DFT results

rev-vdW-DF2 gives a bilayer of ZrSSe (Se-Zr-S from the bottom) on SnSe2 in AbC BaC stacking (stacking listed bottom to top, anions in uppercase, layers strained to a common in-plane lattice constant) (remark: not checked against measurements) a VBM relative to the vacuum level above of -6.029 eV and a CBM vs. vacuum (top surface) of -5.421 eV. r2SCAN gives a Ga atom (bonded to 4 O; 3.28 Å from the defect) at an O vacancy holding one H (charge -1; as H on metal; the missing O was bonded to 3 Ga; nearest metals Ga at 1.5 Å, Ga at 1.8 Å, Ga at 2.2 Å, Ga at 3.3 Å and Ga at 3.4 Å) in Ga2O3 in the amorphous state (remark: not checked against measurements; a learned potential made the glass; metals trap two of the electrons; without the cell's charged background, about 0.2 eV higher per unit of positive charge; with the core hole its sign may differ) an initial-state Ga 1s core-level shift (CLS) from the mean Ga binding energy in the defect-free film of -0.15 eV and a Ga 1s BE shift (initial state only, same atom, defective minus pristine) of 0.08 eV. HSE06+D3(BJ)//r²SCAN+rVV10 predicts that Re_6 cluster on monolayer MoSe2 (lowest total energy among the structures sampled, no cluster-surface reaction) (remark: the same calculation in r2SCAN+rVV10 missed its lab check; rests on an intact structure that is metastable against reacting with the surface) has a binding energy per atom relative to isolated adatoms (positive = bound) of 3.05 eV and an energy cost of dividing into two surface-bound clusters with 4 and 2 atoms of 6.29 eV. r2SCAN gives As-for-Si substitution at the CSL interface of B20 CoSi(001) and TiN(111) (N-terminated) (most energetically favourable site, 1 impurity atom per 1.15 nm², cell matching 6:15, misorientation 0°, strain on TiN 1.5%/-2.4%) (remark: an idealized interface, with no sites tried inside the TiN; r2SCAN probably overstates its magnetism; may not be fully relaxed; the host has moments that may be an artifact; the interface was relaxed in a higher electronic state) a d_min(As-Co) at the As solute of 2.24 Å, a d_min(As-Si) at the As solute of 2.69 Å, a d_min(As-N) at the As solute of 2.76 Å, a Bader charge on the As solute atom of -0.12 e and a V_Vor(As solute) of 12.0 Å3. PBEsol predicts that the band of the antisymmetric C-H stretch of CH3 bonded to N (the higher in wavenumber of 2 such; 2 modes per cell) at the reacting site after the step O-Mo(NMe2)3* → O-MoH(NMe2)2* + MeN=CH2 (earlier: Mo(NMe2)4 binds at O-H and loses NMe2 as HNMe2) on α-cristobalite SiO2(101) with 4.9 single silanols per nm² (1.6 nm² cell) (remark: the product may have lower forms) has a mean bond distance of the stretching bonds of 1.100 Å. r²SCAN+rVV10 gives a top Cr atom (originally bonded to 5 F) carrying 2 CH3 (the surface has 2 F fewer) on fivefold site of CrF3(01-12) (surface unit cell of 1.27 nm²) (remark: a state may be metastable) a Bader partial charge on the chromium atom of 1.76 e, a sum of the Bader charges of the ligands of -0.64 e, an outward shift of the Cr atom of 0.37 Å, a shortest Cr–surface bond length of 1.91 Å and a number of remaining Cr–surface bonds of 4. r2SCAN predicts that an In atom (bonded to 6 O; 2.66 Å from the defect) at interstitial H (charge -1; as a hydroxyl; nearest metals In at 2.6 Å, In at 2.6 Å, In at 2.7 Å, In at 2.7 Å and In at 3.1 Å) in amorphous ternary oxide containing indium and gallium in a mole ratio of 3 to 1 (remark: such values missed their lab check, which had only other elements; a learned potential made the glass; metals trap two of the electrons, and in HSE06 such forms are almost never as stable as charge +1; includes a lasting rearrangement of the glass) has a ¹¹⁵In quadrupole coupling C_Q (eQV_zz/h) of 155 MHz and an asymmetry parameter η of the electric field gradient tensor of 0.64. detailed balance with unit sticking on rev-vdW-DF2 predicts that cyclo[CH2CHCHCH2CHCHCHCH] adsorbed on Rh(100) (remark: this method missed its lab check on binding energies) has a log10 of the desorption rate constant in s⁻¹ at 200 °C of -20.9, a log10 of the desorption rate constant in s⁻¹ at 300 °C of -13.9 and a log10 of the desorption rate constant in s⁻¹ at 400 °C of -9.1. HSE06 on r²SCAN geometries predicts that an In atom (bonded to 6 O; 3.78 Å from the defect) at an O vacancy (charge 0; the missing O was bonded to 3 In; nearest metals In at 2.1 Å, In at 2.2 Å, In at 2.8 Å, In at 3.6 Å and In at 3.6 Å) in amorphous 10:1:1 indium-gallium-zinc oxide (remark: such values missed their lab check, which had only other elements; a learned potential made the glass; it may ionize in a larger cell; includes a lasting rearrangement of the glass) has a ¹¹⁵In quadrupole coupling C_Q (eQV_zz/h) of 163 MHz. HSE06 on r²SCAN geometries gives an O atom (bonded to 3 Ga and 1 Zn; 2.98 Å from the defect) at an O vacancy holding two H (charge 0; as two H on metals; the missing O was bonded to 1 Ga and 3 Zn; nearest metals Zn at 1.7 Å, Zn at 2.0 Å, Ga at 2.3 Å, Zn at 2.9 Å and Ga at 3.2 Å) in amorphous 1:3:2 indium-gallium-zinc oxide (remark: such values missed their lab check; a learned potential made the glass; the sign means little, as η is near 1) a nuclear quadrupole coupling constant C_Q of ¹⁷O of 2.78 MHz. TASK predicts that a single silicon vacancy near the boundary between SiO2 and (001) Si0.5Ge0.5 epitaxially strained to Si (2.2 Å into Si0.5Ge0.5 from interface 1, local environment 2 Ge + 2 Si) (remark: one site in one model; not converged with the cell's size; the same calculation in HSE06 missed its lab check) has an effective correlation energy U_eff at charge state -1 of 0.37 eV. r²SCAN+rVV10 gives (0001)-oriented wurtzite Al0.86B0.14N between shorted (111)-oriented copper electrodes (8-cation-layer monodomain film, zigzag-chain ordering of the minority cation, abrupt interfaces, face-centered cubic copper strained to match) (remark: not checked against measurements; the electrode is strained by up to 6.1%) an electric field in the film perpendicular to the interfaces (positive in the polarisation direction) of -3.6 MV/cm. r²SCAN+rVV10 gives the reaction OH* + N2H4 → NHNH2* + H2O (surface group's replacement) on hydroxylated wurtzite ZnO(0001) (5.6 bridging OH nm⁻²) (surface cell area 1.08 nm²) (remark: a more strongly bound state lies off this path; the polar slab has an unscreened field) a zero-point vibrational energy (ZPVE) correction to the barrier height, measured from the adsorbed state of -0.08 eV and a ZPE contribution to the adsorption energy of the precursor state before reaction of 0.04 eV. HSE06 on r²SCAN geometries predicts that orthorhombic Pmc2₁ MgZnO2 with Al at 2.6×10²¹ cm⁻³ on 12.5% of Zn sites (ordered alloy, periodically repeated neutral dopants, lattice constants fixed at the undoped r2SCAN values, no SOC) (remark: this method missed its lab check) has an optical (conductivity) effective mass of electrons in the a direction (undoped host, RBA, same carrier density) of 0.567 m_0, a rigid-band optical effective mass of the undoped host along the b axis at the same electron density of 0.584 m_0 and a conductivity effective mass along c (pristine host, rigid-band model, same electron density) of 0.574 m_0. r²SCAN+rVV10//rev-vdW-DF2 predicts that HCHO on (CH3)3CN-precovered Mo(110) (2.9 (CH3)3CN/nm²) (1.75 nm² surface supercell) (remark: the same calculation in rev-vdW-DF2 missed its lab check on clean surfaces) has an E_ads (negative if bound) of -2.40 eV. r²SCAN+rVV10 predicts that Re_6 supported on hydroxylated α-Al2O3 (0001) with 15.3 bridging OH/nm² (remark: this method missed its lab check; reactions weren't searched for, so a lower one may exist) has an energy of the configuration with broken surface bonds relative to the lowest-energy intact one of -2.09 eV.